Calculated properties

compound; symmetry; system; functional; remark; computed E_gap [eV]; lab value
VTe; Cmcm; +1% biaxial strain in the (001) plane; HSE; -; 0.28; -
rhombohedral BiLi₇O₆; R3; -; PBE0; -; 4.46; -
rhombohedral C₃Ge₃Si₄; R3m; -; TASK; -; 0.00; -
Ca4Zn2N2BiSb; I4/mmm; -; LDA; -; 0.00; -
triclinic C₁₂H₈Br₂AuN₄; P-1; P = 5 GPa; r2SCAN+D3(BJ); -; 0.00; -
monoclinic Br₂OS; P2₁/c; P = 1 GPa; HSE06+D3(BJ); -; 3.31; -
SnCd3SeTe3; Amm2; +4.5% shear strain between [100] and [010]; LAK; -; 0.34; -
hexagonal Mn₂MoN; P-6m2; -; PBEsol+DMFT; -; 0.00; -
Cs5AgO2Te; P4/mmm; -; GW (G0W0 from HSE06); -; 2.48; -
monoclinic Al₄CoNb₄Pt₃; Pm; -; vdW-DF2; -; 0.00; -
Al6AsP5; Cm; -2% uniaxial strain along [001]; LDA; -; 1.28; -
VS2; Fd-3m; -; GGA-PBEsol; -; 0.00; -
wakefieldite (yttrium orthovanadate); -; biaxial ε_∥ = +2%, (100) plane; DD-RSH-CAM; -; 6.05; unstrained YVO4 (I41/amd): band gap 3.8 eV
cubic O₈TiZr₃; P-43m; P = 5 GPa; GW (G0W0 from PBEsol); -; 5.46; -
orthorhombic AuCaGe₂; Cmcm; fixed SrAuGe₂ cell; GGA-PBEsol; -; 0.00; -
rhombohedral Mg₂STe₃Zn₂; R3m; -; HSE; -; 1.40; -
triclinic C₁₀H₁₀O₄Te₂; P-1; P = 1.5 GPa; DD-r2SCANH; -; 4.20; -
cubic BaKP; F-43m; -; GW (G0W0 from r2SCAN); -; 2.00; -
orthorhombic B₂CY; Pmma; -; r²SCAN; -; 0.00; -
monoclinic Cd₄HgSe₃Te₂; Cm; biaxial ε_∥ = -1.5%, (100) plane; HSE; -; 0.57; -
MnRuZn4; Immm; -; HSE12; not the ground state; 0.00; -
cubic BPd₃Yb; Pm-3m; -; HSE; -; 0.00; -
CuSnO2; Imma; -; HSEsol; not the ground state; 1.44; -
TiPt3S8; C2/m; -; HSE; -; 1.05; -
orthorhombic Ca₂MnO₃; Immm; -; HSE; -; 4.18; -
orthorhombic carbon disulfide; Cmce; P = 3 GPa; DD-r2SCANH; -; 3.85; -
Sn2S2TeSe; Pmc21; -; rev-vdW-DF2; -; 0.00; -
orthorhombic AuCuMn₄Pt₂; C222; -; PBEsol+DMFT; -; 0.00; -
In4AlP4Sb; Imm2; at 1 GPa; HSEsol; -; 1.00; -
Mn5Fe; Amm2; -; HSE; -; 0.00; -
cubic AgLaZn₂; Fm-3m; -; HSE; -; 0.00; -
Sr2Ca2MgCdP4; Cm; +2% uniaxial strain along [100], other dimensions held; HSE; -; 1.88; -